Calculated properties

* Ba2PtAuAl4 in Amm2, #38: PBEsol bulk modulus B 57 GPa
* Hg2PoTe in P4/mmm: OFR2 volume per atom 28.5 Å^3/atom
* VMo7 in R-3m, neutral V-on-Mo antisite (site 2 of 3), 32-atom cell, V-rich: PBEsol defect formation energy -0.42 eV
* half-Heusler VCoGe, neutral germanium-on-vanadium antisite defect, calculated in a cell of 24 atoms: LDA total spin moment per cell 0.905 μ_B, largest single-site spin moment (m_max) 0.067 μ_B
* Sn5Ge9 in Cm, neutral Sn vacancy (site 2 of 5), 42-atom cell: PBEsol electronic density of states near the Fermi level (within about 0.4 eV) 0.248 states/eV per atom
* Zr4SiC2 in Cmcm, #63, chlorine dopant on a carbon site, 1 in every 8 substituted: TM electronic density of states near the Fermi level (within about 0.4 eV) 0.469 states/eV per atom
* AgCu2PS4 in Pmn21, Mn substituting for P, 1 in 4: HSE12s theoretical max. energy gap near E_F 1.840 eV, theoretical energy of the lowest unoccupied state relative to the highest occupied state 0.327 eV, total spin moment per cell 2 μ_B, largest single-site spin moment (m_max) 4.061 μ_B
* Ti7CN6 in C2/m, #12, neutral missing nitrogen atom (site 1 of 3), calculated in a cell of 42 atoms: HSE06 electronic density of states near the Fermi level (within about 0.4 eV) 0.313 states/eV per atom
* CuTiGe in P6_3mc, #186, (11-20) slab, 8.1 Å slab: PET-OMAD-S (machine-learned potential) γ_surf 1.74 J m-2
* LiPoO2Br in P2_1/m, #11: HSE06 minimum nearest-neighbour distance 1.915 angstrom
* TaRuGe in P-6m2, #187, (11-20) slab, 6.4 Å slab: HSE06 work function 4.51 eV
* Pd2BiTe3 in P-3m1, #164, phosphorus dopant on a tellurium site, 1 in every 18 substituted: r²SCAN+SOC electronic density of states near the Fermi level (within about 0.4 eV) 0.438 states/eV per atom